{"formula": "ZnSiN2 (zinc silicon nitride)", "sg": "R3m", "case": "at 3 GPa", "xc": "PBE+D3(BJ)", "remark": "doubtful", "static k value": 10.5}
{"formula": "CdHg2Se2Te", "sg": "Imm2", "xc": "rSCAN", "DOS within ~0.2 eV of E_F [states/eV per atom]": 0.416}